Calculated properties

| crystal | space group | case | method | remark | maximum zone-center phonon frequency (no LO-TO splitting) [cm^-1] |
|---|---|---|---|---|---|
| Ba2Cu2STeSe | Cm | (001) biaxial strain, ε = -1% | PET-MAD-S 1.6 (machine-learned potential) | without LO-TO splitting | 269 |